Task: estimate the HSE06 result for SnGe2Se6 (C2/m) (lattice parameters set to SnPt2Se6 values).
Answer: computed band gap 0.00 eV

Q: What does r2SCAN give for WInO4 (P21/c)?
A: The lattice constant a is 5.714 Å, the lattice constant b is 4.757 Å, the lattice constant c is 5.697 Å, the density is 8.320 g/cm³, the mean distance to the nearest neighbour is 1.971 Å and the β of the conventional cell is 110.8 °.

Task: estimate the r2SCAN result for Pt2Ni2GeSi (P4mm).
Answer: resistivity times mean free path, ρλ (along c) 36.57 10⁻¹⁶ Ω m²

Q: What does r²SCAN+SOC give for Mg2Hg3S4Se (R3m)?
A: The formation energy is -0.80 eV/atom.